## orthorhombic BaNiSi (space group Cmce)
DFT (r2SCAN) results
density of states within about 0.4 eV of the Fermi level: 0.644 states/eV per atom

## Ti2FeIr2PdAl2 (space group P-4m2)
DFT (r2SCAN) results
lattice constant a: 4.242 Å
lattice constant c: 6.219 Å

## trigonal YbZn2As2 (space group P-3m1), (11-20) face, 6.2 Å film
DFT (PBEsol) results
surface energy: 0.86 J/m2

## monoclinic GdBiO4 (space group P2_1/c)
DFT (r2SCAN) results
net moment: 1.17 μB/atom

## rhombohedral Ca4MgSe5 (space group R-3m)
TASK results
calculated widest gap near the Fermi level: 3.473 eV
calculated gap between filled and empty levels: 3.473 eV

## rhombohedral MgCu2Zn4 (space group R-3m), (10-11) face, 10.8 Å film
BEEF-vdW results
remark: doubtful: the cells may differ in a second way, such as a distortion that only some of them made, so their differences needn't come from the stated change
work function: 4.34 eV

## monoclinic AgHg2GaSe3S (space group Cm)
hybrid DFT (HSE06) results
volume: 26.4 Å³/atom

## CuO (space group P42/mmc)
r2SCAN+rVV10 results
density of states within about 0.4 eV of the Fermi level: 0.566 states/eV per atom

## tetragonal Y5PdAl4 (space group P4/mmm), (110) face, 5.0 Å film
DFT (r2SCAN) results
density of states within about 0.2 eV of the Fermi level: 0.760 states/eV per atom

## tetragonal GeSi2 (space group I4_1/amd), (110) face, 5.5 Å film, hydrogen-capped
HISS results
remark: doubtful: the cells may differ in a second way, such as a distortion that only some of them made, so their differences needn't come from the stated change
calculated band gap: 2.95 eV

## orthorhombic ZrAuInSn (space group Pmmm), Vac_In (q = 0), 32-atom cell, from the pure elements
hybrid DFT (HSE06) results
remark: doubtful: it includes the strain energy of another functional's geometry
defect formation energy: 0.50 eV

## orthorhombic Mg3La4 (space group Cmmm), Vac_La (q = 0) (14-fold site), 28-atom cell
DFT (r2SCAN) results
density of states within about 0.4 eV of the Fermi level: 1.242 states/eV per atom

## hexagonal NbMoC2 (space group P-62m)
DFT (LDA) results
density of states within about 0.4 eV of the Fermi level: 0.576 states/eV per atom

## tetragonal Al8Ge (space group I4/mmm), Vac_Al (q = 0) (next to 10 Al and 2 Ge), 27-atom cell
DFT (PBEsol) results
density of states within about 0.4 eV of the Fermi level: 0.426 states/eV per atom

## triclinic YMgZn11 (space group P1), close pair
DFT (PBEsol) results
remark: doubtful: the reference from which the result counts may be unsound
interaction energy of the pair (negative for attraction): 0.105 eV

## InNbO4 (space group P2/c), Mo substituting for In, 1 in 4
hybrid DFT (HSE06) results
calculated gap between filled and empty levels: 2.193 eV
net spin moment of the cell: 3 μB
largest spin moment on one atom: 1.932 μB

## orthorhombic Mo2WPt6Cu3 (space group Cmmm)
r2SCAN+rVV10 results
volume: 14.2 Å³/atom

## Ti3NSe (space group Cmcm), (110) surface, 6.1 Å film
DFT (r2SCAN) results
calculated band gap: 0.00 eV

## orthorhombic Cu2GeSe2Te (space group Imm2), (100) face, 6.1 Å film
hybrid DFT (HSE06) results
remark: doubtful: this k-mesh is coarse for a metal
work function: 5.64 eV

## MgSn4ZnO6, neutral Zn-on-Sn antisite (site 2 of 4) in a sheet, 36-atom cell
DFT (r2SCAN) results
remark: doubtful
electron affinity: 2.64 eV

## tetragonal Ti2Ir9Ni (space group P4/mmm), H_i (q = 0), 48-atom cell, from the pure elements
hybrid DFT (HSE06) results
remark: doubtful: it includes the strain energy of another functional's geometry
defect formation energy: 0.05 eV

## tetragonal Fe2NiAs (space group I4/mmm), (100) face, 5.2 Å film
DFT (r2SCAN) results
work function: 4.40 eV

## monoclinic ZrTiMo2C4 (space group C2/m), (010) face, 7.7 Å film
DFT (r2SCAN) results
density of states within about 0.2 eV of the Fermi level: 0.501 states/eV per atom

## CrPd3Au2 (space group P2/m), Pt substituting for Pd (next to 6 Au, 2 Cr and 4 Pd), 1 in 12
HISS results
density of states within about 0.4 eV of the Fermi level: 0.218 states/eV per atom
net spin moment of the cell: 0.000 μB
largest spin moment on one atom: 3.684 μB

## Y3Pt2Au3 (space group P31m)
OFR2 results
density of states within about 0.4 eV of the Fermi level: 0.551 states/eV per atom

## tetragonal LuCr4Al8 (space group I4/mmm), H_i (q = 0), 26-atom cell
mBEEF results
density of states within about 0.4 eV of the Fermi level: 0.501 states/eV per atom
spin polarisation near the Fermi level: -11.68 %
largest spin moment on one atom: 1.146 μB

## tetragonal Ag2ZnGeTe4 (space group I-42m), Zn_Ge (q = 0), 32-atom cell
DFT (PBEsol) results
density of states within about 0.4 eV of the Fermi level: 0.344 states/eV per atom

## rhombohedral ordered MgSe0.5Te0.5 (space group R3m), (11-20) face, 19.7 Å film
HSE12 results
remark: doubtful: it includes the strain energy of another functional's geometry
surface energy: 0.36 J/m2

## L12 PtNi3 (space group Pm-3m), Zr substituting for Ni, 1 in 24
SOGGA11 results
density of states within about 0.4 eV of the Fermi level: 1.599 states/eV per atom
spin polarisation near the Fermi level: -39.27 %
net spin moment of the cell: 14.32 μB
largest spin moment on one atom: 0.663 μB

## orthorhombic Hf2ZrRhAu2Al3 (space group Amm2), (010) face, 11.6 Å film
DFT (r2SCAN) results
surface energy: 2.02 J/m2

## monoclinic Sr2CuAsO (space group P2_1/m)
hybrid DFT (HSE06) results
shear modulus (Hill average): 38.44 GPa
Young's modulus (Hill average): 95.28 GPa
Poisson's ratio (Hill average): 0.239
longitudinal speed of sound in a polycrystal: 4.674 km/s
transverse speed of sound in a polycrystal: 2.736 km/s
elastic Debye temperature: 325.7 K

## hexagonal Mg3Ru2Ga3 (space group P-62m), Ni_Ru, 1 in 6
SevenNet-0 (machine-learned potential) results
substitution energy: 0.19 eV